1. Y4Ni2GaGe4 (C2/m): r2SCAN meta-GGA (remark: metallic, and in good metals electrons carry most of the heat) K/G 1.61, longitudinal wave velocity 5.20 km/s, speed of sound (transverse waves) 3.03 km/s, Debye velocity 3.36 km/s, characteristic Debye temperature Θ 373 K, κL,min 0.87 W/m·K
2. Sn5Ir6B2 (P-62m): r2SCAN meta-GGA (remark: metallic, and in good metals electrons carry most of the heat) K/G 2.72, longitudinal wave velocity 4.59 km/s, speed of sound (transverse waves) 2.28 km/s, Debye velocity 2.56 km/s, characteristic Debye temperature Θ 299 K, κL,min 0.78 W/m·K
3. TiCl3 (C2/m): r²SCAN+U+rVV10 K/G 1.76, longitudinal wave velocity 3.38 km/s, speed of sound (transverse waves) 1.92 km/s, Debye velocity 2.13 km/s, characteristic Debye temperature Θ 220 K, κL,min 0.48 W/m·K
4. ZrHfSr2As4 (P2/m): r2SCAN meta-GGA (remark: metallic, and in good metals electrons carry most of the heat) K/G 1.49, longitudinal wave velocity 4.73 km/s, speed of sound (transverse waves) 2.81 km/s, Debye velocity 3.12 km/s, characteristic Debye temperature Θ 318 K, κL,min 0.68 W/m·K
5. La2Cu3ZnGe4 (P-4m2): r2SCAN meta-GGA (remark: metallic, and in good metals electrons carry most of the heat) K/G 1.92, longitudinal wave velocity 4.70 km/s, speed of sound (transverse waves) 2.61 km/s, Debye velocity 2.90 km/s, characteristic Debye temperature Θ 327 K, κL,min 0.79 W/m·K
6. Co5Fe3 (Cmmm): r2SCAN meta-GGA (remark: metallic, and in good metals electrons carry most of the heat) K/G 1.84, longitudinal wave velocity 6.37 km/s, speed of sound (transverse waves) 3.58 km/s, Debye velocity 3.98 km/s, characteristic Debye temperature Θ 528 K, κL,min 1.5 W/m·K
7. Sn3Ni2Sr3 (C2/m): r2SCAN meta-GGA (remark: metallic, and in good metals electrons carry most of the heat) K/G 1.94, longitudinal wave velocity 3.50 km/s, speed of sound (transverse waves) 1.94 km/s, Debye velocity 2.16 km/s, characteristic Debye temperature Θ 214 K, κL,min 0.45 W/m·K
8. Sn4CuCa (Cmcm): r2SCAN meta-GGA (remark: metallic, and in good metals electrons carry most of the heat) K/G 3.13, longitudinal wave velocity 3.47 km/s, speed of sound (transverse waves) 1.64 km/s, Debye velocity 1.85 km/s, characteristic Debye temperature Θ 188 K, κL,min 0.44 W/m·K
9. TiZr5 (P-62m): r2SCAN meta-GGA (remark: metallic, and in good metals electrons carry most of the heat) K/G 2.33, longitudinal wave velocity 4.96 km/s, speed of sound (transverse waves) 2.59 km/s, Debye velocity 2.90 km/s, characteristic Debye temperature Θ 306 K, κL,min 0.71 W/m·K
10. BaZnSi (P63/mmc): r2SCAN meta-GGA (remark: metallic, and in good metals electrons carry most of the heat) K/G 1.41, longitudinal wave velocity 4.43 km/s, speed of sound (transverse waves) 2.68 km/s, Debye velocity 2.96 km/s, characteristic Debye temperature Θ 294 K, κL,min 0.61 W/m·K
11. NiFeHf4P2 (Pm): r2SCAN meta-GGA (remark: metallic, and in good metals electrons carry most of the heat) K/G 1.70, longitudinal wave velocity 5.10 km/s, speed of sound (transverse waves) 2.93 km/s, Debye velocity 3.25 km/s, characteristic Debye temperature Θ 382 K, κL,min 0.95 W/m·K
12. Cu2Sr3Ge4 (C2/m): r2SCAN meta-GGA (remark: metallic, and in good metals electrons carry most of the heat) K/G 1.48, longitudinal wave velocity 4.56 km/s, speed of sound (transverse waves) 2.72 km/s, Debye velocity 3.01 km/s, characteristic Debye temperature Θ 312 K, κL,min 0.67 W/m·K
13. AlYLaSi (Amm2): r2SCAN meta-GGA (remark: metallic, and in good metals electrons carry most of the heat) K/G 1.49, longitudinal wave velocity 5.23 km/s, speed of sound (transverse waves) 3.11 km/s, Debye velocity 3.44 km/s, characteristic Debye temperature Θ 348 K, κL,min 0.73 W/m·K
14. Pb3Ga10GeO20 (C2/m): r2SCAN meta-GGA K/G 2.23, longitudinal wave velocity 5.26 km/s, speed of sound (transverse waves) 2.79 km/s, Debye velocity 3.11 km/s, characteristic Debye temperature Θ 394 K, κL,min 1.1 W/m·K
15. V3O5F (P21): r²SCAN+U K/G 2.04, longitudinal wave velocity 8.45 km/s, speed of sound (transverse waves) 4.60 km/s, Debye velocity 5.13 km/s, characteristic Debye temperature Θ 704 K, κL,min 2.1 W/m·K
16. GaPd2LaSi (P4/nmm): r2SCAN meta-GGA (remark: metallic, and in good metals electrons carry most of the heat) K/G 3.43, longitudinal wave velocity 4.59 km/s, speed of sound (transverse waves) 2.10 km/s, Debye velocity 2.37 km/s, characteristic Debye temperature Θ 265 K, κL,min 0.69 W/m·K
17. C9H10N4S2 (P-1): r²SCAN+rVV10 K/G 2.30, longitudinal wave velocity 3.42 km/s, speed of sound (transverse waves) 1.79 km/s, Debye velocity 2.00 km/s, characteristic Debye temperature Θ 274 K, κL,min 0.82 W/m·K
18. C8H7NO3S (P2_1/m): r²SCAN+rVV10 K/G 2.37, longitudinal wave velocity 3.25 km/s, speed of sound (transverse waves) 1.69 km/s, Debye velocity 1.89 km/s, characteristic Debye temperature Θ 260 K, κL,min 0.79 W/m·K
19. CoFeLa2Ge2C (Cm): r2SCAN meta-GGA (remark: metallic, and in good metals electrons carry most of the heat) K/G 1.75, longitudinal wave velocity 4.61 km/s, speed of sound (transverse waves) 2.63 km/s, Debye velocity 2.92 km/s, characteristic Debye temperature Θ 327 K, κL,min 0.78 W/m·K
20. PdNi2Sc (P4/mmm): r2SCAN meta-GGA (remark: metallic, and in good metals electrons carry most of the heat) K/G 2.12, longitudinal wave velocity 5.63 km/s, speed of sound (transverse waves) 3.03 km/s, Debye velocity 3.39 km/s, characteristic Debye temperature Θ 423 K, κL,min 1.1 W/m·K
21. manganese chromate (Cmcm): r²SCAN+U K/G 1.59, longitudinal wave velocity 5.57 km/s, speed of sound (transverse waves) 3.25 km/s, Debye velocity 3.61 km/s, characteristic Debye temperature Θ 461 K, κL,min 1.2 W/m·K
22. TmRbO2 (R-3m): r2SCAN meta-GGA K/G 1.66, longitudinal wave velocity 4.85 km/s, speed of sound (transverse waves) 2.80 km/s, Debye velocity 3.11 km/s, characteristic Debye temperature Θ 365 K, κL,min 0.90 W/m·K
23. TeSe3O (P1): r²SCAN+rVV10 K/G 2.29, longitudinal wave velocity 1.98 km/s, speed of sound (transverse waves) 1.04 km/s, Debye velocity 1.17 km/s, characteristic Debye temperature Θ 115 K, κL,min 0.25 W/m·K
24. In4Mg5 (I4/mmm): r2SCAN meta-GGA (remark: metallic, and in good metals electrons carry most of the heat) K/G 4.02, longitudinal wave velocity 3.60 km/s, speed of sound (transverse waves) 1.56 km/s, Debye velocity 1.76 km/s, characteristic Debye temperature Θ 184 K, κL,min 0.46 W/m·K
25. Y2GaSi (Amm2): r2SCAN meta-GGA (remark: metallic, and in good metals electrons carry most of the heat) K/G 1.33, longitudinal wave velocity 5.73 km/s, speed of sound (transverse waves) 3.51 km/s, Debye velocity 3.88 km/s, characteristic Debye temperature Θ 407 K, κL,min 0.88 W/m·K
26. ZnCoAl4O8 (F-43m): r²SCAN+U K/G 2.02, longitudinal wave velocity 8.83 km/s, speed of sound (transverse waves) 4.82 km/s, Debye velocity 5.38 km/s, characteristic Debye temperature Θ 757 K, κL,min 2.3 W/m·K
27. ScBiS2 (C2/c): r²SCAN+rVV10 (remark: metallic, and in good metals electrons carry most of the heat) K/G 3.38, longitudinal wave velocity 4.18 km/s, speed of sound (transverse waves) 1.92 km/s, Debye velocity 2.17 km/s, characteristic Debye temperature Θ 222 K, κL,min 0.53 W/m·K
28. ZnPtRuMn (F-43m): r2SCAN meta-GGA (remark: metallic, and in good metals electrons carry most of the heat) K/G 2.18, longitudinal wave velocity 5.05 km/s, speed of sound (transverse waves) 2.69 km/s, Debye velocity 3.01 km/s, characteristic Debye temperature Θ 373 K, κL,min 1.0 W/m·K
29. Y3CaSe4 (Cmmm): r2SCAN meta-GGA (remark: metallic, and in good metals electrons carry most of the heat) K/G 1.80, longitudinal wave velocity 4.97 km/s, speed of sound (transverse waves) 2.80 km/s, Debye velocity 3.12 km/s, characteristic Debye temperature Θ 321 K, κL,min 0.70 W/m·K
30. KCr(C2O4)2·2H2O (C2/m): r²SCAN+U K/G 1.83, longitudinal wave velocity 4.22 km/s, speed of sound (transverse waves) 2.37 km/s, Debye velocity 2.64 km/s, characteristic Debye temperature Θ 346 K, κL,min 0.97 W/m·K
31. In2Au8Mg (Immm): r2SCAN meta-GGA (remark: metallic, and in good metals electrons carry most of the heat) K/G 6.28, longitudinal wave velocity 3.10 km/s, speed of sound (transverse waves) 1.12 km/s, Debye velocity 1.27 km/s, characteristic Debye temperature Θ 142 K, κL,min 0.42 W/m·K
32. YKC8O8 (P4/mcc): r2SCAN meta-GGA K/G 1.51, longitudinal wave velocity 5.94 km/s, speed of sound (transverse waves) 3.52 km/s, Debye velocity 3.90 km/s, characteristic Debye temperature Θ 503 K, κL,min 1.4 W/m·K